Simulation summary

The reaction H* + H* → H2(g) (recombinative desorption) at two neighbouring top atoms (Ga-H and Ga-H) on H-covered GaN(0001), with one Sc atom in the nearest like top site that isn't bonded to the site (H on three top atoms in four, 1.05 nm² cell) was studied in HSE06-D3(BJ)//r2SCAN+rVV10 (remark: not checked against measurements; includes a rearrangement after desorption), where its desorption energy of the gaseous product equals -0.67 eV.